Computed values

Calculations on orthorhombic Rh<sub>2</sub>Ru in Immm, orthorhombic with DFT (LDA) (remark: doubtful: it includes the strain energy of another functional's geometry) yield a formation energy per atom of 0.0 eV/atom.

Calculations on tetragonal ZrSc<sub>2</sub>In<sub>2</sub> in I4/mmm, tetragonal with DFT (LDA) (remark: doubtful: it includes the strain energy of another functional's geometry) yield a formation energy per atom of -0.2 eV/atom.

With DFT-HSE06, we obtain for cubic InAuMg in F-43m, cubic a formation energy per atom of -0.4 eV/atom.

Calculations on orthorhombic boron selenide in Cmc2<sub>1</sub>, orthorhombic with DFT-PBEsol yield a formation energy per atom of -0.1 eV/atom.

Calculations on cubic Zn<sub>3</sub>BeTe<sub>4</sub> in P-43m, cubic with r²SCAN+D3(BJ)-ATM yield a formation energy per atom of -0.5 eV/atom.

Calculations on trigonal FeInSrF<sub>6</sub> in P3m1, trigonal with r²SCAN+rVV10 yield a formation energy per atom of -3.0 eV/atom.

Calculations on trigonal Sn<sub>2</sub>Ge<sub>9</sub>C in P3m1, trigonal with DFT-PBEsol yield a formation energy per atom of 0.3 eV/atom.

Calculations on RbK3Zn2Se4 in Cm with DFT-HSE06 (remark: doubtful: it includes the strain energy of another functional's geometry) yield a formation energy per atom of -1.2 eV/atom.

With DFT-HSE06, we obtain for Ge2NiF6 in P-3 (remark: doubtful: it includes the strain energy of another functional's geometry) a formation energy per atom of -2.1 eV/atom.

With optB88-vdW, we obtain for orthorhombic PtFeMn in Imm2, orthorhombic (remark: not the ground state; doubtful: it includes the strain energy of another functional's geometry) a formation energy per atom of 0.0 eV/atom.

Calculations on hexagonal AlTaZrC in P6<sub>3</sub>mc, hexagonal with DFT-HSE06 (remark: doubtful: it includes the strain energy of another functional's geometry) yield a formation energy per atom of -0.7 eV/atom.

With PET-OMat-S (machine-learned potential), we obtain for Sr2Ni2Ru2SiGe3 in C2 a formation energy per atom of -0.5 eV/atom.

Calculations on hexagonal Rh<sub>3</sub>Sb in P6<sub>3</sub>/mmc, hexagonal with DFT-PBEsol yield a formation energy per atom of -0.2 eV/atom.

With PET-MAD-S 1.6 (machine-learned potential), we obtain for tetragonal GeSiTa2Zr2 in P4mm, no. 99 a formation energy per atom of -0.3 eV/atom.

With DFT-PBEsol, we obtain for rhombohedral ZnCd<sub>2</sub>Ca<sub>2</sub>Te<sub>5</sub> in R3m, rhombohedral a formation energy per atom of -0.7 eV/atom.

With vdW-DF, we obtain for KNbF6 in Fm-3m a formation energy per atom of -3.4 eV/atom.

Calculations on TiPtAu2 in Cmcm with DFT-r2SCAN yield a formation energy per atom of -0.5 eV/atom.

Calculations on monoclinic Sn<sub>5</sub>GeAs<sub>6</sub> in Cm, monoclinic with MACE-MPA-0+D3(BJ) (machine-learned potential) yield a formation energy per atom of 0.0 eV/atom.

Calculations on Mg3SOSe in Cc with DFT (LDA) (remark: doubtful: it includes the strain energy of another functional's geometry) yield a formation energy per atom of -1.8 eV/atom.

With DFT-HSE06, we obtain for orthorhombic ordered YTe<sub>1.25</sub>Se<sub>0.75</sub> in Fmm2, orthorhombic a formation energy per atom of -1.5 eV/atom.

With DFT-r2SCAN, we obtain for hexagonal calcium nitride in P6<sub>3</sub>/mmc, hexagonal a formation energy per atom of -0.9 eV/atom. Experiment gives Ca3N2 (Ia-3) a formation enthalpy of -439.6 kJ/mol, or -0.9112 eV/atom (298 K).

With rSCAN, we obtain for trigonal Hf<sub>3</sub>S<sub>4</sub>Se<sub>2</sub> in P3m1, trigonal (remark: doubtful: it includes the strain energy of another functional's geometry) a formation energy per atom of -1.7 eV/atom.

With OFR2, we obtain for tetragonal InAgSb in P4/nmm, tetragonal a formation energy per atom of 0.0 eV/atom.

Calculations on trigonal AgRh<sub>2</sub>Ru<sub>3</sub> in P3m1, trigonal with DFT-PBEsol yield a formation energy per atom of 0.2 eV/atom.

Calculations on MgIn2SiN4 in I-42m with r²SCAN+D3(BJ)-ATM yield a formation energy per atom of -0.7 eV/atom.

With DFT-r2SCAN, we obtain for LaAuSb in P63mc a formation energy per atom of -1.0 eV/atom.

With TPSS, we obtain for monoclinic ordered In<sub>0.5</sub>Al<sub>0.5</sub>Te in C2/m, monoclinic (remark: doubtful: it includes the strain energy of another functional's geometry) a formation energy per atom of -0.3 eV/atom.

With DFT-r2SCAN, we obtain for monoclinic Mg<sub>6</sub>S<sub>5</sub> in C2/m, monoclinic a formation energy per atom of -1.4 eV/atom.

With DFT-HSE06, we obtain for Mg2HfZrCu4 in P4/mmm (remark: doubtful: it includes the strain energy of another functional's geometry) a formation energy per atom of -0.1 eV/atom.

Calculations on TiNb3C2P2 in P3m1 with DFT-HSE06 yield a formation energy per atom of -1.0 eV/atom.

Calculations on orthorhombic ZnNiMg in Imma, orthorhombic with optB86b-vdW yield a formation energy per atom of -0.3 eV/atom.

Calculations on triclinic Ni<sub>3</sub>Ru<sub>3</sub>WMo<sub>2</sub>Nb<sub>3</sub> in P-1, triclinic with r²SCAN+rVV10 yield a formation energy per atom of -0.1 eV/atom.